[HSE06 hybrid DFT] beta-Ga2O3 [C2/m], K on Ga's site, charge +1, spin 3/2, on the Ga site with 4 O at a mean 1.84 Å, about C1 symmetry, nucleus: K with 6 O at 2.22 to 3.22 Å, part of the defect, 2.22 Å from the atom with the most spin (remark: a lower, rearranged state exists): atomic spin population (Voronoi partitioning) = 0.049 electrons, site-projected net spin of s character (PAW sphere) = 0.003 electrons, p-projected spin magnetization within the atom's PAW sphere = 0.027 electrons, d-orbital spin population in the atom's PAW sphere = 0.008 electrons
[r2SCAN meta-GGA] a-Ga-Zn-O (cation ratio Ga:Zn = 2:1), Zn atom (with a share of the trapped electrons; neighbours O at 1.92 and 2.06 Å; nearest metal Zn at 2.42 Å; 1.62 Å from the defect) at an O vacancy (charge 0; the missing O was bonded to 2 Ga and 2 Zn; nearest metals Zn at 1.6 Å, Zn at 1.6 Å, Ga at 1.9 Å, Ga at 2.5 Å and Ga at 3.5 Å) (remark: a learned potential made the glass): sphere-projected s population difference for the same atom (defective minus defect-free) = 0.12
[RPBE//rev-vdW-DF2] CCHCO adsorbed on Ir(100) (remark: the same calculation in rev-vdW-DF2 missed its lab check): formation energy E_f with respect to gaseous CH4, H2O and H2 = 4.51 eV
[r2SCAN on HSE06 geometries] AlN, Ge_Al–Ti_Al, charge +1, spin 1/2, about Cs symmetry, nucleus: Al with 4 N at 1.87 to 1.90 Å, 3.16 Å from the atom with the most spin, mean of 2 alike (remark: the isotropic part lacks core polarization): isotropic hyperfine parameter a for ²⁷Al = 11.1 MHz, ²⁷Al anisotropic hyperfine constant b (A∥ = a + 2b) = 0.94 MHz